Simulation summary

compound; symmetry; case; method; remark; isotropic hyperfine coupling constant of ¹⁷⁷Hf [MHz]; dipolar ¹⁷⁷Hf hyperfine coupling constant T (A∥ = a_iso + 2T) [MHz]
ferroelectric orthorhombic hafnium oxide; -; pair made of C on the O site and Ta on the Hf site (C_O–Ta_Hf), charge 0, spin 1/2, on the O site with 3 Hf at a mean 2.10 Å, about C1 symmetry, nucleus: Hf with 6 O at 2.04 to 2.27 Å and 1 C at 2.24 Å, 2.24 Å from the atom with the most spin; DFT-HSE06; "hardly checked against measurements for such a metal; this charge is never the stable one; the electron may be partly the host's own; the isotropic part lacks core polarization"; -11.5; 0.86
ordered Hf0.5Zr0.5O2; Pc, #7; Co on the Hf site (Co_Hf), polar orthorhombic phase, Hf and Zr in alternate (001) planes, charge +1, spin 1, about C1 symmetry, nucleus: Hf with 7 O at 2.01 to 2.55 Å, 4.09 Å from the atom with the most spin; DD-PBE0 on HSE06 geometries; "hardly checked against measurements for such a metal; a lower, rearranged state exists; the ground state is unsure; the isotropic part lacks core polarization"; -3.27; -0.14